DFT results

crystal, case, functional, remark, electron-impact TICS at 8 eV [Å²], electron-impact TICS at 10 eV [Å²], electron-impact TICS at 12 eV [Å²], electron-impact TICS at 15 eV [Å²], electron-impact TICS at 20 eV [Å²], electron-impact TICS at 30 eV [Å²]
gaseous ZnMe(NEt2), name: (diethylamido)(methyl)zinc, binary-encounter-Bethe (BEB) theory on Hartree-Fock orbitals with an ωB97M-V threshold, not checked against measurements, 0.133, 0.585, 1.15, 2.70, 6.63, 12.5
gaseous Ta(NEt2)2, name: bis(diethylamido)tantalum, binary-encounter-Bethe (BEB) theory on Hartree-Fock orbitals with an ωB97M-V threshold, not checked against measurements; Hartree-Fock's electronic state may differ from DFT's, 0.958, 2.18, 3.60, 6.34, 12.8, 22.3
gaseous Mo(CO)3(PMe3), name: tricarbonyl(trimethylphosphine)molybdenum, binary-encounter-Bethe (BEB) theory on Hartree-Fock orbitals with an ωB97M-V threshold, not checked against measurements; Hartree-Fock's electronic state may differ from DFT's, 0.179, 1.34, 2.56, 4.45, 9.23, 17.1
gaseous Nb(NtBu)(NEt2)3, name: (tert-butylimido)tris(diethylamido)niobium (TBTDEN), binary-encounter-Bethe (BEB) theory on Hartree-Fock orbitals with an ωB97M-V threshold, not checked against measurements; Hartree-Fock's electronic state may differ from DFT's, 0.186, 0.869, 2.29, 6.54, 18.3, 36.3
gaseous AsEt2, name: diethylarsenic, binary-encounter-Bethe (BEB) theory on Hartree-Fock orbitals with an ωB97M-V threshold, not checked against measurements, 0.0552, 0.505, 1.31, 2.84, 6.24, 11.1